Calculated properties

PBEsol+DMFT at 600 K with a fixed double counting predicts that rhombohedral Ru₃CoMg₆ (R32, No. 155) (double counting: fixed, bands: pbesol, kelvin: 600) has a magnetic ions' share of the states at the poorer edge of the gap by DMFT, taken as 0 if there is no gap or a wide band sets it of 0.00 %.
r2SCAN gives cubic Mg₆SiO₈ (Fm3̄m, No. 225) a bulk modulus of 159 GPa.
r²SCAN+U gives trigonal MnZn₃O₄ (P3m1, No. 156) a shear modulus of 37 GPa and a Young's modulus of 101 GPa.
r2SCAN predicts that tetragonal Ir₂RuW (P4/mmm, No. 123) has a formation energy of -0.28 eV/atom.